DFT results

MoV3O8 (molybdenum vanadium oxide) (Cm, No. 8) (at 3 GPa) was studied in PBE+U, where its theoretical band gap equals 0.00 eV.
Within HSE06@PBE, ordered In0.5Ga0.5Se (P3m1, No. 156) (uniaxial strain ε = +1.5% along [11-20]) is found to have a theoretical band gap of 0.85 eV.